Simulation summary

We ran a mean-field microkinetic model on RPBE//rev-vdW-DF2 (worse than guessing on published processes) on deposition of iridium on Ir(211) by thermal ALD cycles of Ir(CF3COCHCOCF3)(CO)<sub>2</sub>/N<sub>2</sub>H<sub>4</sub> (doses: 10 Pa for 2 s then 100 Pa for 10 s, with 5 s purges, hfac: hexafluoroacetylacetonate) (remark: this model missed its lab check; every site acts as a step edge in the model; the precursor already loosens a ligand as it lands; the model has no sink for the precursor's carbon, so any that stays limits growth; self-limited growth) and found that its net number of Ir atoms deposited per unit area per cycle at 300 °C is 3.0 atoms/nm² and its net number of Ir atoms deposited per unit area per cycle at 400 °C is 2.6 atoms/nm².